* Gd-substituted polar orthorhombic HfO2 with Gd on 6.25% of cation sites and 1.56% of the O sites vacant to compensate it, (001)-oriented film at 0% epitaxial strain, biaxial, one Hf30Gd2O63 special quasirandom structure, uniform switching through the t-phase: DFT (PBEsol) (remark: not checked against measurements) polarization switching barrier 68.0 meV per formula unit, energy difference between the reversed and initial states at fixed dopant positions 20.9 meV per formula unit, spontaneous polarization Ps (half the switched charge along c) 49.3 μC/cm²
* monoclinic HfO2(001) between Ti3AlC(001) electrodes, added Al atom (bonded to 1 O at 1.82 Å, 1 C at 2.07 Å and 2 Al at 2.74 to 2.78 Å; in the electrode's outer plane) at Al on Ti's site (in the electrode's outer plane) in a stack: r²SCAN ΔSCF (remark: atoms' shifts narrowly missed their lab check; one small model of the interface; the stack's own moments are left out; the frozen core made Al's shifts 12% off in test molecules) Al 2p XPS chemical shift from the mean line of the electrode interior in the defect-free stack 1.28 eV
* In2O3 (Ia-3) with Nb on 1.56% of the In sites (4.8×10²⁰ cm⁻³), periodic array of neutral dopants, site beside 6 O, at the undoped r2SCAN lattice, site symmetry 2, no spin-orbit coupling: LAK on r²SCAN geometries (remark: not checked against measurements) electron–dopant scattering potential (rms matrix element × cell volume) for states 0.54 Å⁻¹ apart and 0.99 eV from the band edge 62 eV Å³
* monoclinic β-Ga2O3 (C2/m) with 8.33% of the Ga atoms replaced by V (3.2×10²¹ cm⁻³), ordered neutral dopants, site CN = 6 (O neighbors), undoped-host lattice (r2SCAN), w/o SOC: DFT (r2SCAN) (remark: not checked against measurements) computed first moment of the majority-spin V d-derived in-gap band, measured from the VBM 2.17 eV, computed bottom of the V d level in the majority-spin channel within the bandgap, relative to the valence band maximum 1.98 eV, computed top of the majority-spin V d level in the gap above the valence band edge 2.37 eV, occupation of the majority-spin V d level in the band gap 100 %, V weight of the majority-spin V d level in the band gap 86 %
* vitreous Y2O3, reaction Y-O + NH3 → Y-NH2 + H-O of one molecule with one Y-O bond, single 2.19 Å bond picked for low TS energy, attacked Y 6-fold coordinated by O, leaving O 3-fold coordinated by Y with its other bonds at 113° and 124° to this one: PBE0-D3(BJ) on r²SCAN+rVV10 geometries (remark: not checked against measurements; a learned potential made the glass; other bonds change too; the search is unsure in glasses with a metal; includes a lasting rearrangement of the glass) relative energy ΔE of the reactant complex (free gas + empty glass = 0) -0.54 eV
* surface reaction SiH2I2_ads → SiHI2_ads + H_ads on tetragonal MoSi2(110) terminated by both Mo and Si atoms: harmonic transition-state theory on RPBE//rev-vdW-DF2 (remark: it probably has a faster way to split) log10 of the forward rate constant in s⁻¹ at 200 °C 7.0, log10 of the forward rate constant in s⁻¹ at 300 °C 8.1, log10 of the forward rate constant in s⁻¹ at 400 °C 8.8, common logarithm of the rate constant of the back reaction in s⁻¹ per site, at 300 °C and unit coverages 7.7, log10 γ at 300 °C, γ = reaction probability per gas-surface collision 0.0
* amorphous In-Ga-Zn oxide (In:Ga:Zn = 1:4:1), O atom (bonded to 1 In and 2 Ga; 2.78 Å from the defect) at an O vacancy holding two H (charge +2; as one H on metal and a hydroxyl; the missing O was bonded to 1 In, 1 Ga and 2 Zn; nearest metals Zn at 1.9 Å, Zn at 2.0 Å, Ga at 2.2 Å, In at 2.4 Å and Ga at 3.5 Å): DFT (r2SCAN) (remark: such values missed their lab check; a learned potential made the glass; the structure isn't a minimum in HSE06) nuclear quadrupole coupling constant C_Q of ¹⁷O 5.73 MHz, quadrupolar asymmetry parameter ηQ 0.21
* the third intermediate in the aqueous cleavage of the Si-O bond of SiF3-OSiH3 (a cluster model of SiO2) by water (helped by acetic acid), 3 further explicit waters, etchant at 1 mol/L, associative path; at this point: adduct: B3LYP-D4/C-PCM Si–O distance to the leaving group 1.906 Å
* single interstitial Mo atom in a-As2Se3, charge: +1, configurational average over supercells: DFT (r2SCAN) (remark: this method missed its lab check; a learned potential made the glass; a saddle is unconfirmed; the guest binds to a flaw of the glass in some cells; a lower path may be missing; an electronic state is unsure) barrier for 10 Å migration out of its deepest site 2.92 eV
* thermal ALD of ScSi on Sc/Si-terminated ScSi(010) (axes c < a < b) from Sc(MeCp)3, then Si2H6, doses: 10 Pa for 2 s then 100 Pa for 10 s, with 5 s purges: a mean-field microkinetic model on r²SCAN+rVV10//rev-vdW-DF2 (worse than guessing on published processes) (remark: this model missed its lab check; the model has no silicide that is richer in Si; growth from the precursor alone may be false; the precursor already loosens a ligand as it lands; the model has no sink for the precursor's carbon, so any that stays limits growth; no growth of ScSi, with solid SiC favoured; that may be false, as this functional puts deposition too far uphill) net per-cycle Sc growth at 200 °C 0.00 atoms/nm², net per-cycle Sc growth at 300 °C 0.00 atoms/nm², net per-cycle Sc growth at 400 °C 0.00 atoms/nm²
* gaseous Fe(C2Me2)(CO)4⁻, doublet, in loosely held pieces, anion of: (2-butyne)tetracarbonyliron: ωB97X-D3(BJ) minimum Fe-C distance 1.771 Å
* monoclinic ZrO2 [P21/c], Ge on Zr's site next to Sr on Zr's site, charge -2, atom: Sr with 7 O at 2.30 to 2.54 Å, part of the defect: PBEsol ΔSCF on r²SCAN geometries (remark: such values missed their lab check, which had only other elements) Sr 3d core-level binding energy shift relative to substitutional Sr on the Zr site in charge state -2 0.34 eV
* bare Pt(111) surface, surface Pt atom (bonded to 9 Pt, and to Co of the adsorbate; level with the adsorbate-free surface's top heavy atom; one of 2 alike) beside the adsorbed product of the step Co(C5H5)(CO)* → Co(C5H5)* + CO* (earlier: CoCp(CO)2 dissociates at its bond to CO), coverage 0.94 × 10¹⁴ cm⁻²: r²SCAN ΔSCF on r²SCAN+rVV10 geometries (remark: its lab check passed, but had no case like this; the program warned about the relaxation's electronic state; the product may have lower forms) Pt 4f7/2 binding energy (referenced to the Fermi level, calibrated to one measured line) 71.09 eV, Pt 4f7/2 binding energy shift relative to the substrate peak 0.03 eV, Pt 4f7/2 CLS in the initial-state approximation, relative to the substrate peak -0.15 eV, Pt 4f7/2 final-state shift vs. the substrate line 0.18 eV
* HfO2 [Pca21], Mg on Hf's site next to N on O's site, charge +2, spin 1/2, on the O site with 3 Hf at a mean 2.10 Å, about C1 symmetry: PBEsol on HSE06 geometries (remark: the electron may be partly the host's own) total spin population on the Hf atoms 0.04 electrons, total spin population on the Mg atoms 0.01 electrons, total spin population on the N atoms 0.53 electrons, total spin population on the O atoms 0.43 electrons
* H2O adsorbed on Rh(211) precovered with 5.6 Cl per nm², 1.07 nm² cell: rev-vdW-DF2 shortest O-Rh distance (adsorbate O, surface Rh) 2.23 Å, O-H bond length of the adsorbed species 0.98 Å
* Mo(110)-(2×1)-O surface, 0.5 ML O in threefold hollows, band of the skeletal bend at N bonded to two C and two Mo (mixed with the symmetric Mo-N stretch of N bonded to two C and two Mo; rock of CH3 bonded to N; the higher in wavenumber of 2 such; one mode per cell) at the reacting site after the step SiMe3(NMe2) → SiMe3* + NMe2*, 1.1 nm² surface cell: r²SCAN+rVV10 (remark: the product may have lower forms) fraction of the band's vibrational character from the assigned motion 47 %
* the reaction Ni(PF3)4(g) + SiH3CH3(g) → NiSi(s) + 4 PF3(g) + H2(g) + CH4(g): optB88-vdW//rev-vdW-DF2 (remark: this method missed its lab check, putting depositions too far uphill) ΔG_rxn (200 °C, each gas at 1 bar) -2.37 eV, ΔG_rxn (300 °C, each gas at 1 bar) -2.93 eV, ΔG_rxn (400 °C, each gas at 1 bar) -3.49 eV
* gaseous IrHClI(CO)3: ωB97X-D3(BJ) permanent electric dipole moment (μ) 4.92 D
* 16-formula-unit anatase TiO2 cell containing 1 In_Ti and 1 F_O, Pmm2 symmetry, lowest in energy of the configurations tested, relaxed at zero stress: DD-PBE0 on r²SCAN+rVV10 geometries (remark: not checked against measurements) computed electronic band gap 3.6 eV
* the reaction SiF2* → SiF* + F* on Si-terminated ZrSi2(021) (axes c < a < b): RPBE//rev-vdW-DF2 (remark: the barrier may be too low, as DFT didn't follow the whole path) energy barrier for the surface reaction from the adsorbed initial state 0.73 eV, transition-state energy relative to the gas-phase reactant -0.98 eV
* the reaction Al(N(CH3)2)3* → Al(N(CH3)2)2* + N(CH3)2* on Al/Sc-terminated Al3Sc(111) precovered with 2.0 acac per nm², 2.03 nm² cell, acac: acetylacetonate: harmonic transition-state theory on r²SCAN+rVV10//rev-vdW-DF2 (remark: the same calculation in rev-vdW-DF2 missed its lab check on clean surfaces' barriers; may be too fast, as any rise to the separated fragments isn't counted) log10 of the reactive sticking coefficient at 300 °C, neglecting site blocking by the layer -0.1
* an adatom of In on free-standing monolayer 1T-PtS2: hybrid DFT (HSE06) (remark: such sites, shapes and spins missed their lab check) h_In above the outer atomic plane (q = 0) 2.29 Å, atomic charge of In by Bader partitioning, total charge 0 0.70 e, total spin magnetisation (q = -1) 0.0 Bohr magnetons, shortest In–S bond length, charge state -1 2.72 Å, h_In above the outer atomic plane (q = -1) 2.27 Å, atomic charge of In by Bader partitioning, total charge -1 0.60 e
* wurtzite AlN, N_i-Sc_Al, charge +1, spin 1, about Cs symmetry, nucleus: Al with 4 N at 1.86 to 1.90 Å, 4.34 Å from the atom with the most spin, mean of 2 alike: hybrid DFT (HSE06) ²⁷Al quadrupolar coupling constant -3.13 MHz, electric field gradient asymmetry parameter 0.71, Voronoi atomic spin population ρ 0.003 electrons, Ns↑ − Ns↓ in the atom's PAW sphere 0.001 electrons, integrated p spin density inside the atomic PAW sphere 0.002 electrons, integrated d spin density inside the atomic PAW sphere 0.001 electrons
* outward O diffusion at Al3Ti(110) (Al-terminated), 4 O adatoms per cell (5.7 nm⁻²), the most weakly bound one resurfacing from its preferred site at most 2.15 Å deep to its preferred surface site while the rest remain adsorbed: rev-vdW-DF2 (remark: not checked against measurements; a lower minimum on the inner side makes the barrier from there higher; the highest saddle may be that of a move along the surface; the saddle leads to a state with another adatom moved; not the effective barrier, as the route passes a lower minimum that would trap the atom) energy of the saddle point relative to the starting site, without zero-point energy 0.32 eV